{"compound": "B4 ZnO", "system": "defect pair of a Zn vacancy and a Sn-on-Zn substitution, charge +2, spin 1, about Cs symmetry, nucleus: Zn with 4 O at 1.94 to 2.01 Å, 2.01 Å from the atom with the most spin, mean of 2 alike", "method": "r2SCAN on HSE06 geometries", "remark": "the isotropic part lacks core polarization", "isotropic hyperfine coupling constant of ⁶⁷Zn [MHz]": -11.2, "b(⁶⁷Zn) (hyperfine convention A∥ = a + 2b) [MHz]": -1.33}
{"compound": "InGaZnO4", "space_group": "P2/m", "system": "defect pair of a Si-on-Ga substitution and a N-on-O substitution, Ga and Zn ordered in rows, charge +1, spin 1/2, on the O site with 2 Ga and 2 Zn at a mean 2.03 Å, about C1 symmetry, nucleus: Zn with 3 O at 1.97 to 2.00 Å and 1 N at 2.04 Å, 2.04 Å from the atom with the most spin", "method": "DD-PBE0 on HSE06 geometries", "remark": "the isotropic part lacks core polarization", "isotropic hyperfine coupling constant of ⁶⁷Zn [MHz]": -20.1, "b(⁶⁷Zn) (hyperfine convention A∥ = a + 2b) [MHz]": -1.07}